{"formula": "CdPb4Se3Te2", "sg": "Cm", "xc": "MACE-MPA-0 (machine-learned potential)", "remark": "without LO-TO splitting", "highest phonon wavenumber at q = 0 (without LO–TO splitting) [1/cm]": 130}
{"formula": "MgZr3N4", "sg": "Pm-3m", "xc": "PBEsol", "remark": "without LO-TO splitting", "highest phonon wavenumber at q = 0 (without LO–TO splitting) [1/cm]": 528}
{"formula": "MnAlSi", "sg": "P4/nmm", "xc": "PBEsol", "remark": "without LO-TO splitting", "highest phonon wavenumber at q = 0 (without LO–TO splitting) [1/cm]": 404}
{"formula": "Hg2Mg2SSe3", "sg": "P3m1", "xc": "PET-OMAD-S (machine-learned potential)", "remark": "without LO-TO splitting", "highest phonon wavenumber at q = 0 (without LO–TO splitting) [1/cm]": 302}